Calculated properties

compound	space group	system	functional	remark	energy of formation [eV/atom]	observed
Li2CeN2	P-3m1, No. 164	-	TM	-	-1.04	-
C12H4N2Te2	P-1, No. 2	-	PBEsol+D3(BJ)	doubtful: it includes the strain energy of another functional's geometry	0.41	-
Ti2TaNbNi2Ga10	I4/mmm, No. 139	-	r2SCAN meta-GGA	doubtful: it includes the strain energy of another functional's geometry	-0.24	-
Ru2PdNiSiGe3	P1, No. 1	P1-type order, 50% pairs of dissimilar atoms	r2SCAN meta-GGA	-	-0.35	-
Mn4SnSe8	R-3m, No. 166	FM state	r2SCAN meta-GGA	-	-0.66	-
AuCu2Ag	I-4m2, No. 119	-	WC	-	0.04	-
V5Pd	P4/mmm, No. 123	-	DFT (PBEsol)	-	-0.09	-
MgIr2O6	P4_2/mnm, No. 136	-	N12	-	-1.16	-
MnRh2Al	P4/mmm	-	DFT-LDA	-	-0.57	-
Ta3Ni5	Cmmm, No. 65	-	DFT (PBEsol)	-	-0.20	-
Y2Pd2O5	P4_2/m, No. 84	-	r2SCAN meta-GGA	-	-2.42	-
Hg3ZnTe4	Pc	-	PBEsol+D3(BJ)	doubtful: it includes the strain energy of another functional's geometry	-0.10	-
Fe4Cd3Ge	P4/mmm, No. 123	-	optB86b-vdW	doubtful: it includes the strain energy of another functional's geometry	0.28	-
cadmium gallate	R3m, No. 160	-	HSE06 hybrid DFT	-	-1.69	CdGa2O4 (cubic): formation enthalpy -1355.6 kJ/mol, or -2.0071 eV/atom (298 K)
CuCrTe2	R-3m	-	PET-OMat-S (machine-learned potential)	-	-0.03	-
WIr2	C2/m, No. 12	-	PET-OMat-S (machine-learned potential)	-	-0.24	-